crystal & symmetry & system & method & remark & result \\
\hline
La$_{2}$GaAl$_{2}$As & Imm2 & +2.4% equibiaxial strain in (001) & DFT (PBEsol) & - & longest distance from As to its first shell of neighbours 2.536 Å; strain normal to the (001) plane -1.448 % \\
Al$_{5}$P$_{4}$As & Imm2 & -3% axial strain in the [100] direction & DFT (PBEsol) & - & longest distance from As to its first shell of neighbours 2.445 Å; mean transverse strain 0.773 % \\
TaNbAs$_{2}$ & Imm2 & - & r2SCAN meta-GGA & - & longest distance from As to its first shell of neighbours 2.625 Å \\
In$_{4}$AlPAs$_{4}$ & Cm & -1% equibiaxial strain in (010) & r2SCAN meta-GGA & - & longest distance from As to its first shell of neighbours 2.632 Å; strain normal to the (010) plane 0.676 % \\
In$_{2}$GaAs$_{2}$Sb & Imm2 & -0.75% equibiaxial strain in (001) & DFT (PBE) & - & longest distance from As to its first shell of neighbours 2.681 Å; strain normal to the (001) plane 0.726 % \\
InB$_{5}$As$_{6}$ & Amm2 & under 3 GPa pressure & rev-vdW-DF2 & - & longest distance from As to its first shell of neighbours 2.082 Å; change in volume -8.480 % \\
In$_{3}$P$_{2}$As & Pmm2 & -1% equibiaxial strain in (001) & r2SCAN meta-GGA & - & longest distance from As to its first shell of neighbours 2.624 Å; strain normal to the (001) plane 1.070 % \\
InAl3P2As2 & Pmm2 & +1.6% uniaxial strain along [100] & r2SCAN meta-GGA & - & longest distance from As to its first shell of neighbours 2.604 Å; mean transverse strain -0.410 % \\
SrCaNi$_{4}$As$_{4}$ & C2/m & +3% axial strain in the [100] direction & DFT (PBEsol) & - & longest distance from As to its first shell of neighbours 2.763 Å; mean transverse strain -0.697 % \\
AlB$_{5}$As$_{6}$ & Amm2 & under 1 GPa pressure & PBE+D3(BJ) & - & longest distance from As to its first shell of neighbours 2.033 Å; change in volume -3.508 % \\
ZnSnPAs & I2$_{1}$2$_{1}$2$_{1}$ & +0.75% axial strain in the [001] direction & DFT (PBEsol) & - & longest distance from As to its first shell of neighbours 2.604 Å; mean transverse strain -0.251 % \\
NbAsP & Cm & -2.25% axial strain in the [010] direction & DFT (PBEsol) & - & longest distance from As to its first shell of neighbours 3.337 Å; mean transverse strain 0.487 % \\
In$_{4}$P$_{2}$AsSb & Pm & -0.75% axial strain in the [001] direction & r2SCAN meta-GGA & - & longest distance from As to its first shell of neighbours 2.689 Å; mean transverse strain 0.209 % \\
In4P3As & Amm2 & -2% uniaxial strain along [001] & DFT (PBEsol) & - & longest distance from As to its first shell of neighbours 2.607 Å; mean transverse strain 0.728 % \\
laffittite (AgHgAsS$_{3}$) & - & +1% equibiaxial strain in (001) & DFT (PBE) & - & longest distance from As to its first shell of neighbours 2.336 Å; strain normal to the (001) plane -0.869 % \\
In$_{2}$Al$_{2}$NAs$_{3}$ & Pm & +1.2% axial strain in the [100] direction & DFT-LDA & - & longest distance from As to its first shell of neighbours 2.641 Å; mean transverse strain -0.410 % \\
In4NPAs2 & Cm & +0.8% biaxial strain in the (001) plane & DFT (PBEsol) & - & longest distance from As to its first shell of neighbours 2.682 Å; strain normal to the (001) plane -0.867 % \\
TaNbAsP & Imm2 & +2% equibiaxial strain in (001) & DFT (PBE) & - & longest distance from As to its first shell of neighbours 2.644 Å; strain normal to the (001) plane -1.793 % \\
As2O5 & Fdd2 & - & DFT (PBEsol) & - & longest distance from As to its first shell of neighbours 1.779 Å \\
AsI3 & R-3 & at 1 GPa & r²SCAN+D3(BJ) & doubtful & longest distance from As to its first shell of neighbours 2.966 Å; change in volume -8.501 % \\
Ga$_{4}$As$_{3}$Bi & Pmm2 & +0.75% equibiaxial strain in (001) & r2SCAN meta-GGA & - & longest distance from As to its first shell of neighbours 2.500 Å; strain normal to the (001) plane -0.655 % \\